DFT-PBEsol run on ordered PbZnSe0.5S0.5Te (Pm) finished: mean atomic volume = 27.8 Å3/atom
DFT-PBEsol run on SnSi7 (I-42m), at 2 GPa finished: mean atomic volume = 21.1 Å3/atom
HSEsol run on TiV4W (F-43m), (001) biaxial strain, ε = -2% finished: mean atomic volume = 13.5 Å3/atom
DFT-r2SCAN run on SrZnSi (P63/mmc) finished: mean atomic volume = 23.8 Å3/atom
PET-OMat-S (machine-learned potential) run on Cd2Ir3Zr2 (R-3m), uniaxial strain ∥ [1-100]: +1.2% finished: mean atomic volume = 19.4 Å3/atom
DFT-PBEsol run on CGeV2 (R-3m) finished: mean atomic volume = 11.8 Å3/atom
SevenNet-l3i5 (machine-learned potential) run on Mg2O6SbY (R-3) finished: mean atomic volume = 12.9 Å3/atom
r2SCAN+rVV10 run on Pd2AlGa (P4/mmm) finished: mean atomic volume = 14.2 Å3/atom